First-principles data

formula & space group & observed & theory & remark & result \\
\hline
rhombohedral CaZrN₂ & R-3m, #166 & - & G0W0 with the Wannier-Mott model (from r2SCAN) & estimated for the indirect exciton, with the direct one at 2.15 eV, and with the binding by the Wannier-Mott model & calculated optical energy gap from BSE on top of G0W0 1.46 eV \\
LuTaO4 & P2/c & - & G0W0 with the Bethe-Salpeter equation (from r2SCAN) & estimated for the indirect exciton, with the direct one at 5.65 eV & calculated optical energy gap from BSE on top of G0W0 5.47 eV \\
B1 CaSe & - & band gap = 3.85 eV (NaCl type, single crystal, 2 K, indirect, X conduction band to Γ valence band) & G0W0 with the Bethe-Salpeter equation (from r2SCAN) & estimated for the indirect exciton, with the direct one at 4.77 eV & calculated optical energy gap from BSE on top of G0W0 3.74 eV \\
Ca3AlTi2Si3O14F & P-1 & - & G0W0 with the Bethe-Salpeter equation (from r2SCAN) & - & calculated optical energy gap from BSE on top of G0W0 4.34 eV; calculated Eb of the optical-gap exciton 1.28 eV \\